SmZrF7 in P21 by r2SCAN (remark: signs depend on the cell's orientation) -> piezoelectric tensor component e34 0.01 C/m², piezoelectric tensor component e36 0.02 C/m²
Hg2Cd2ZnTe5 in I-4m2 by r2SCAN+rVV10 and r2SCAN (remark: signs depend on the cell's orientation) -> piezoelectric tensor component e15 -0.07 C/m², piezoelectric tensor component e31 -0.07 C/m²
MoTeS in R3m by r2SCAN+rVV10 and r2SCAN (remark: signs depend on the cell's orientation) -> piezoelectric tensor component e15 -0.08 C/m², piezoelectric tensor component e22 -0.61 C/m², piezoelectric tensor component e31 -0.09 C/m², piezoelectric tensor component e33 -0.55 C/m²
CdZnSeS in R3m by r2SCAN (remark: signs depend on the cell's orientation) -> piezoelectric tensor component e15 -0.09 C/m², piezoelectric tensor component e22 -0.04 C/m², piezoelectric tensor component e31 -0.05 C/m², piezoelectric tensor component e33 0.13 C/m²
MgP2 in P43212 by r2SCAN (remark: signs depend on the cell's orientation) -> piezoelectric tensor component e14 0.01 C/m²
CuGeON in Pmc21 by r2SCAN (remark: signs depend on the cell's orientation) -> piezoelectric tensor component e15 0.02 C/m², piezoelectric tensor component e24 -0.22 C/m², piezoelectric tensor component e31 0.03 C/m², piezoelectric tensor component e32 0.01 C/m², piezoelectric tensor component e33 0.58 C/m²
Ga5P3Se3 in Pmm2 by r2SCAN (remark: signs depend on the cell's orientation) -> piezoelectric tensor component e15 0.21 C/m², piezoelectric tensor component e24 0.14 C/m², piezoelectric tensor component e31 0.14 C/m², piezoelectric tensor component e32 0.06 C/m², piezoelectric tensor component e33 0.04 C/m²
ordered Hg0.5Zn0.5Se in P-4m2 by r2SCAN+rVV10 and r2SCAN (remark: signs depend on the cell's orientation) -> piezoelectric tensor component e15 -0.51 C/m², piezoelectric tensor component e31 -0.19 C/m²
Er2Cu2O5 in Pna21 by r2SCAN and HSE06 (remark: signs depend on the cell's orientation) -> piezoelectric tensor component e15 0.00 C/m², piezoelectric tensor component e24 -0.01 C/m², piezoelectric tensor component e31 0.16 C/m², piezoelectric tensor component e32 0.08 C/m², piezoelectric tensor component e33 0.08 C/m²
RbB3O5 in P212121 by r2SCAN (remark: signs depend on the cell's orientation) -> piezoelectric tensor component e14 0.33 C/m², piezoelectric tensor component e25 0.05 C/m², piezoelectric tensor component e36 0.05 C/m²
ZnGeAsP in I212121 by r2SCAN (remark: signs depend on the cell's orientation) -> piezoelectric tensor component e14 -0.07 C/m², piezoelectric tensor component e25 -0.08 C/m², piezoelectric tensor component e36 -0.13 C/m²
ordered W0.5Mo0.5S2 in P-6m2 by r2SCAN+rVV10 and r2SCAN (remark: signs depend on the cell's orientation) -> piezoelectric tensor component e22 0.09 C/m²
Sb2Se2S in R3m by r2SCAN+rVV10 and r2SCAN (remark: signs depend on the cell's orientation) -> piezoelectric tensor component e15 -0.25 C/m², piezoelectric tensor component e22 1.67 C/m², piezoelectric tensor component e31 -0.11 C/m², piezoelectric tensor component e33 -0.31 C/m²
MnAl2Se2S2 in C2 by r2SCAN and HSE06 (remark: signs depend on the cell's orientation) -> piezoelectric tensor component e34 0.11 C/m², piezoelectric tensor component e36 -0.01 C/m²
LuScO3 in P63cm by r2SCAN (remark: signs depend on the cell's orientation) -> piezoelectric tensor component e15 0.01 C/m², piezoelectric tensor component e31 -0.08 C/m², piezoelectric tensor component e33 -0.60 C/m²
HgZnTe2 in Cm by r2SCAN+rVV10 and r2SCAN (remark: signs depend on the cell's orientation) -> piezoelectric tensor component e31 0.01 C/m², piezoelectric tensor component e32 -0.08 C/m², piezoelectric tensor component e33 0.04 C/m², piezoelectric tensor component e35 -0.06 C/m²